First-principles data

At the HSE06@PBE level, LiPO$_{2}$ [P4mm, #99] shows a calculated direct gap E$_{g}$,dir of 2.800 eV. At the WC level, TlGeI3 [Pm-3m] (remark: doubtful: the gap is so narrow that the bands may be inverted) shows an electron effective mass of 0.06 mₑ. At the vdW-DF-cx level, ZrPtP$_{2}$Br$_{2}$ [Pm, #6] (lattice parameters set to ZrPtP$_{2}$Cl$_{2}$ values) (remark: doubtful: the gap is so narrow that the bands may be crossed or inverted) shows a calculated E$_{gap}$ of 0.0 eV. At the PBE+D3(BJ) level, LuOBiS$_{2}$ [P4/nmm, #129] shows an incompressibility of 73 GPa.